- PbCsI2Cl [P4/mmm, tetragonal]: DFT (r2SCAN) volume 46.0 Å3/atom
- InAlSc2Si4O14 [C2, monoclinic]: DFT-PBEsol volume 11.1 Å3/atom